compound, symmetry, system, method, result, measured
Ca2BiF, "P2_1/c, no. 14", -, HSE06 hybrid DFT, calculated lowest direct bandgap 1.82 eV, -
BN, "P6_3/mmc, no. 194", -, r2SCAN+D4, heat of formation -1.39 eV atom⁻¹, "formation enthalpy -1.307 eV/atom (hexagonal, 300 K)"
Ni2B, I4/mcm, "(211) surface, no spin", DFT (PBE), E_surf 2.14 J/m2, -
Na2MoO4, "Fddd, no. 70", start: r²SCAN, GW (G0W0 from r2SCAN), calculated band gap E_g 7.27 eV, "Na2MoO4 (Fd-3m): optical gap 4.57 eV (absorption edge from [F(R)hv]^2 plot, UV-Vis diffuse reflectance)"